[B2GP-PLYP-D3(BJ)//ωB97X-D3(BJ)] gaseous GeHMeCl, name: chlorohydrido(methyl)germanium (remark: not checked against measurements): vertical ionization energy = 8.41 eV, adiabatic ionization potential = 7.37 eV, VEA = 1.25 eV, adiabatic electron affinity (EA_a) = 2.07 eV, vertical detachment energy of the anion = 2.69 eV
[r2SCAN-D4//ωB97X-D3(BJ)] gaseous BMe2(OH2), name: aquadimethylboron (remark: not checked against measurements): vertical ionization energy = 6.10 eV, adiabatic ionization potential = 4.75 eV, AEA (anion consists of loosely bound fragments) = 0.29 eV, VDE of the anion (dissociated into weakly bound fragments) = 0.73 eV
[CCSD(T)//ωB97X-D3(BJ)] gaseous GeHCl2, name: dichlorogermyl radical (remark: not checked against measurements): vertical ionization energy = 9.24 eV, adiabatic ionization potential = 8.15 eV, VEA = 2.20 eV, adiabatic electron affinity (EA_a) = 3.03 eV, vertical detachment energy of the anion = 3.69 eV
[PBE0-D3(BJ)//ωB97X-D3(BJ)] gaseous VI2, name: vanadium diiodide (remark: not checked against measurements): vertical ionization energy = 8.80 eV, adiabatic ionization potential = 8.52 eV, adiabatic electron affinity (EA_a) = 2.10 eV
[PBE0-D3(BJ)//ωB97X-D3(BJ)] gaseous Pt(CO)3, name: tricarbonylplatinum (remark: not checked against measurements): vertical ionization energy = 9.40 eV, VEA = 1.21 eV, adiabatic electron affinity (EA_a) = 1.43 eV, vertical detachment energy of the anion = 1.48 eV
[B2GP-PLYP-D3(BJ)//ωB97X-D3(BJ)] gaseous Ir(EtCp)(C2H4), name: (ethylcyclopentadienyl)(ethylene)iridium (remark: not checked against measurements): vertical ionization energy = 7.03 eV, adiabatic ionization potential = 6.67 eV, VEA = 0.56 eV, adiabatic electron affinity (EA_a) = 0.79 eV, vertical detachment energy of the anion = 1.11 eV
[ωB97M-V//ωB97X-D3(BJ)] gaseous PH2Et, name: ethylphosphine: vertical ionization energy = 9.47 eV
[PBE0-D3(BJ)//ωB97X-D3(BJ)] gaseous MoCl(OEt), name: chloro(ethoxo)molybdenum (remark: not checked against measurements): vertical ionization energy = 7.76 eV, adiabatic ionization potential = 7.30 eV, VEA = 0.66 eV, adiabatic electron affinity (EA_a) = 1.45 eV, vertical detachment energy of the anion = 2.03 eV
[r2SCAN-D4//ωB97X-D3(BJ)] gaseous MoOI2, name: diiodooxomolybdenum (remark: not checked against measurements): vertical ionization energy = 8.39 eV, adiabatic ionization potential = 8.38 eV, adiabatic electron affinity (EA_a) = 2.09 eV
[B2GP-PLYP-D3(BJ)//ωB97X-D3(BJ)] gaseous AlH2(SiH3), name: dihydrido(silyl)aluminium (remark: not checked against measurements): vertical ionization energy = 9.76 eV, adiabatic ionization potential = 8.79 eV, VEA = 0.44 eV, adiabatic electron affinity (EA_a) = 0.72 eV, vertical detachment energy of the anion = 1.33 eV
[r2SCAN-D4//ωB97X-D3(BJ)] gaseous CF3CN, name: trifluoroacetonitrile (remark: this method's mean absolute error is over its lab check's limit): vertical ionization energy = 13.72 eV, adiabatic electron affinity (EA_a) = 0.26 eV
[B2GP-PLYP-D3(BJ)//ωB97X-D3(BJ)] gaseous CH3F, name: fluoromethane: vertical ionization energy = 13.33 eV, adiabatic ionization potential = 12.37 eV
[PBE0-D3(BJ)//ωB97X-D3(BJ)] gaseous SbI, name: antimony monoiodide (remark: not checked against measurements): vertical ionization energy = 8.02 eV, adiabatic ionization potential = 8.02 eV, adiabatic electron affinity (EA_a) = 1.63 eV
[PBE0-D3(BJ)//ωB97X-D3(BJ)] gaseous ZnF(NH2), name: amidofluorozinc (remark: not checked against measurements): vertical ionization energy = 9.94 eV, adiabatic ionization potential = 9.51 eV, adiabatic electron affinity (EA_a) = 0.29 eV, vertical detachment energy of the anion = 1.38 eV
[ωB97M-V//ωB97X-D3(BJ)] gaseous AlOI, name: iodooxoaluminium (remark: not checked against measurements): vertical ionization energy = 9.73 eV, adiabatic ionization potential = 9.48 eV, VEA = 0.97 eV, adiabatic electron affinity (EA_a) = 1.78 eV, vertical detachment energy of the anion = 2.58 eV
[PBE0-D3(BJ)//ωB97X-D3(BJ)] gaseous Et2S, name: diethyl sulfide: vertical ionization energy = 8.30 eV, adiabatic ionization potential = 8.15 eV
[B2GP-PLYP-D3(BJ)//ωB97X-D3(BJ)] gaseous Zn(Me-amd)2, name: bis(N,N'-dimethylacetamidinato)zinc (remark: not checked against measurements): vertical ionization energy = 7.24 eV, adiabatic ionization potential = 7.01 eV
[PBE0-D3(BJ)//ωB97X-D3(BJ)] gaseous ReO2F3, name: trifluorodioxorhenium (remark: not checked against measurements): vertical ionization energy = 13.34 eV, adiabatic ionization potential = 12.68 eV, VEA = 2.54 eV, adiabatic electron affinity (EA_a) = 3.02 eV, vertical detachment energy of the anion = 3.67 eV
[B2GP-PLYP-D3(BJ)//ωB97X-D3(BJ)] gaseous InHEt, name: ethylhydridoindium (remark: not checked against measurements): vertical ionization energy = 7.01 eV, adiabatic ionization potential = 6.08 eV, VEA = 0.83 eV, adiabatic electron affinity (EA_a) = 1.27 eV, vertical detachment energy of the anion = 1.53 eV
[r2SCAN-D4//ωB97X-D3(BJ)] gaseous RhF6, name: rhodium hexafluoride (remark: not checked against measurements): vertical ionization energy = 13.48 eV, adiabatic ionisation potential (AIP) for forming the cation as weakly bound fragments = 14.72 eV, VEA = 5.45 eV, adiabatic electron affinity (EA_a) = 5.77 eV, vertical detachment energy of the anion = 5.80 eV
[CCSD(T)//ωB97X-D3(BJ)] gaseous CrS, name: chromium monosulfide (remark: not checked against measurements): vertical ionization energy = 7.62 eV, adiabatic ionization potential = 7.60 eV, VEA = 1.72 eV, adiabatic electron affinity (EA_a) = 1.71 eV, vertical detachment energy of the anion = 1.74 eV
[B2GP-PLYP-D3(BJ)//ωB97X-D3(BJ)] gaseous TiCp2Cl, name: chlorobis(cyclopentadienyl)titanium (remark: not checked against measurements): vertical ionization energy = 6.40 eV, adiabatic ionization potential = 6.41 eV, VEA = 0.32 eV, adiabatic electron affinity (EA_a) = 0.60 eV, vertical detachment energy of the anion = 0.76 eV
[PBE0-D3(BJ)//ωB97X-D3(BJ)] gaseous SnH3(tBu), name: (tert-butyl)trihydridotin (remark: not checked against measurements): vertical ionization energy = 9.02 eV, adiabatic ionization potential = 8.07 eV
[r2SCAN-D4//ωB97X-D3(BJ)] gaseous ScOF, name: fluorooxoscandium (remark: not checked against measurements): vertical ionization energy = 9.86 eV, adiabatic ionization potential = 9.21 eV, VEA = 1.11 eV, adiabatic electron affinity (EA_a) = 1.20 eV, vertical detachment energy of the anion = 1.23 eV
[PBE0-D3(BJ)//ωB97X-D3(BJ)] gaseous OsO3, name: osmium trioxide: vertical ionization energy = 11.43 eV
[r2SCAN-D4//ωB97X-D3(BJ)] gaseous PEt, name: ethylphosphorus (remark: not checked against measurements): vertical ionization energy = 8.99 eV, adiabatic ionization potential = 8.08 eV, VEA = 0.63 eV, adiabatic electron affinity (EA_a) = 0.71 eV, vertical detachment energy of the anion = 0.70 eV
[CCSD(T)//ωB97X-D3(BJ)] gaseous GeH3(SiMe3), name: (trimethylsilyl)germane: vertical ionization energy = 9.55 eV
[B2GP-PLYP-D3(BJ)//ωB97X-D3(BJ)] gaseous Co(PF3)2, name: bis(trifluorophosphine)cobalt (remark: not checked against measurements; the double hybrid and the other functionals disagree; spin-contaminated; an electronic state is unsure): vertical ionization energy = 6.78 eV, adiabatic ionization potential = 5.87 eV, VEA = 1.70 eV
[r2SCAN-D4//ωB97X-D3(BJ)] gaseous Ti(NEtMe)3, name: tris(ethylmethylamido)titanium (remark: not checked against measurements): vertical ionization energy = 5.56 eV, adiabatic ionization potential with rearrangement of the cation = 5.02 eV, adiabatic electron affinity (EA_a) = 0.16 eV, vertical detachment energy of the anion = 0.50 eV
[r2SCAN-D4//ωB97X-D3(BJ)] gaseous ZnMe(NHtBu), name: (tert-butylamido)(methyl)zinc (remark: not checked against measurements): vertical ionization energy = 7.64 eV, adiabatic ionization potential = 7.45 eV
[r2SCAN-D4//ωB97X-D3(BJ)] gaseous OPh, name: phenoxyl radical (remark: not checked against measurements): vertical ionization energy = 8.84 eV, VEA = 2.04 eV, vertical detachment energy of the anion = 2.18 eV
[ωB97M-V//ωB97X-D3(BJ)] gaseous SnH(OH)3, name: hydridotrihydroxotin (remark: not checked against measurements): vertical ionization energy = 11.35 eV, adiabatic ionization potential = 10.36 eV, adiabatic electron affinity (EA_a) = 0.59 eV, vertical detachment energy of the anion = 2.15 eV